Simulation summary

Task: estimate the PBEsol result for a Cl substitutional on N (Cl$_\text{N}$) in NbW$_{2}$CN$_{2}$ in P$\bar{6}$m2 (1/8 substitution).
Answer: unit-cell edge length a 2.923 angstrom, lattice constant c 8.666 angstrom, average bond length at the dopant site (6 nearest neighbors) 2.328 angstrom and volume change per atom 3.492 %